DFT results

HfOS (hafnium oxysulfide) [P2<sub>1</sub>3], Nb<sub>Hf</sub> defect; r2SCAN with HSE06 band edges; no. of unpaired e⁻ (charge +1): 0.00; no. of unpaired e⁻ (charge 0): 1; no. of unpaired e⁻ (charge -1): 2